Simulation summary

Crystal	Functional	Remark	Result
glassy 5Li2O·95GeO2	r2SCAN+rVV10	a learned potential made the glass; the cells have voids	average Ge Born effective charge Z* 3.25 e; average Li Born effective charge Z* 1.08 e; average O Born effective charge Z* -1.64 e
glassy Si59C41 (2.474 g/cc)	r2SCAN+rVV10	a learned potential made the glass	calculated pressure -7.2 GPa